Within HSE06, hydrogen interstitial defect in amorphous In-Ga-Zn oxide of metal composition In:Ga:Zn = 2:1:3 (structure 7, 162 atoms per cell, EF = EC, μ = ½E(H2)) (remark: a learned potential made the glass; not checked against measurements) is found to have a formation energy of the energetically most favourable site, charge +1 of -1.02 eV and a formation energy E_f at the most favorable site for charge -1, with the -1 state restricted to the hydride of 0.79 eV.
CaHfO3 with the perovskite structure ((001) film, +2% epitaxial strain, P21/m structure) was studied in r²SCAN+rVV10 (remark: not checked against measurements), where its effective coordination number of Hf equals 6, its maximum Hf displacement from the ideal position equals 0.00 Å and its maximum O displacement from the ideal position equals 0.62 Å.